clean Ni(111), ordered monolayer of the thiol C10H5F17S (R-SH → RS* + ½ H2, R = 1H,1H,2H,2H-perfluorodecyl), packing density 2.4 molecules/nm², 1 per supercell by BEEF-vdW on rev-vdW-DF2 geometries (remark: not checked against measurements; uncertain by about 0.2 μB) -> Δμ_spin of the ferromagnetic slab (coated − uncoated) -0.7 μB per molecule
clean Co(0001), ordered monolayer of the thiol C18H38S (R-SH → RS* + ½ H2, R = octadecyl), packing density 3.81 molecules/nm², 1 per supercell by optB88-vdW on rev-vdW-DF2 geometries (remark: not checked against measurements; uncertain by about 0.2 μB) -> Δμ_spin of the ferromagnetic slab (coated − uncoated) -0.6 μB per molecule